DFT results

Within DFT-PBEsol, the (001) face of cesium triiodide [Pnma, orthorhombic] (15.7 Å slab) (remark: doubtful: it includes the strain energy of another functional's geometry) is found to have a surface energy σ of 0.11 J m⁻². A sheet of TlAlBr4 [C2/m] (1 layer) was studied in vdW-DF-cx, where its electron effective mass m* equals 0.59 mₑ. The (11-20) face of ordered Mg0.2Zn0.8S [R3m, rhombohedral] (7.8 Å slab) was studied in DFT-r2SCAN, where its average nearest-neighbor distance equals 2.285 Å, its distance between the top and bottom atomic planes of the slab equals 6.266 Å and its minimum atomic pair distance r_min equals 2.245 Å. A free-standing 2D crystal of Ga4 S2 Se1 Te1 was studied in DFT-r2SCAN (remark: doubtful), where its E_vac − E_VBM equals 5.39 eV. Within DFT-PBE, Ti-site Ta (site 1 of 2) in Hf1 O8 Ti2 Zr1 [Imm2, orthorhombic] (substituted fraction x = 1/6) is found to have a unit-cell parameter a of 6.745 Å, a cell length b of 6.785 Å, a lattice parameter c of 6.258 Å, an average nearest-neighbor distance at the 6-coordinate dopant site of 2.007 Å and a volume change per atom of 1.255 %. ordered Sc0.5In0.5N [C2, monoclinic] was studied in PET-OMat-S+D3(BJ) (machine-learned potential), where its V/N equals 12.0 Å3/atom. Within RPBE, a neutral vacant Ti site in Al1 C1 Ti1 W1 [R3m, rhombohedral] (calculated in a cell of 28 atoms) is found to have an electronic DOS in a window of about ±0.4 eV centered on the Fermi energy of 0.466 states/eV per atom. Within PBE+D3(BJ), Ag1 F5 Li2 [Cmcm, orthorhombic] (remark: doubtful: it relaxed to a cell whose proportions differ from the given one's by over 8%) is found to have a heat of formation of -2.12 eV/atom. A free-standing 2D crystal of Cd1 Sb1 Se3 [C2/m, monoclinic] (layer number N = 1) was studied in PBE+D4, where its E_vac − E_VBM equals 5.71 eV. Within PET-OMat-S (machine-learned potential), the (010) face of Cu5 Ni1 [C2/m, monoclinic] (15.1 Å slab) is found to have a surface energy σ of 1.75 J m⁻². Sb-site Se in ordered AlAs0.75Sb0.25 [Pmm2, orthorhombic] (substituted fraction x = 1/4) was studied in DFT-r2SCAN, where its substitution energy equals -0.17 eV. A free-standing 2D crystal of Ga1 In1 Se1 Te1 [Cm, monoclinic] (thickness of 2 layers) was studied in HSE06@PBE (remark: doubtful), where its electron affinity equals 4.25 eV.